Calculated properties

## Ti6CN2 [P42/mnm], dilute Ga solute
DFT (r2SCAN) results
dilute heat of solution of Ga: 2.07 eV
solution energy of Ga referenced to its chemical potential at saturation: 3.57 eV
change in crystal volume on incorporating a single gallium impurity: 17.1 Å^3

## orthorhombic Ge1 Hf1 [Pnma], single gallium impurity atom
DFT (r2SCAN) results
dilute heat of solution of Ga: -0.17 eV
solution energy of Ga referenced to its chemical potential at saturation: 0.13 eV
change in crystal volume on incorporating a single gallium impurity: 0.0 Å^3